{"compound": "Al4B4N4As3P", "space_group": "P-6m2", "method": "HSE06", "remark": "doubtful: it includes the strain energy of another functional's geometry", "energy of mixing from AlBNAs and AlBNP in the P-6m2 structure [meV/atom]": -3.142}